Simulation summary

bare Ir(111), surface Ir atom (bonded to H and 9 Ir, and to Si of the adsorbate; 0.2 Å above the adsorbate-free surface's top heavy atom) beside reacted SiH2(NHtBu)2 (split into C8H20N2Si (on Ir) and 2 × H (on Ir)), coverage 0.63 per nm² by PBEsol ΔSCF on r2SCAN+rVV10 geometries (remark: its lab check passed, but had no case like this; other products may be lower) → core-level Ir 4f7/2 binding energy (from the Fermi level, calibrated to one measured line) 60.57 eV, core-level Ir 4f7/2 binding-energy shift (relative to the substrate's own line) -0.24 eV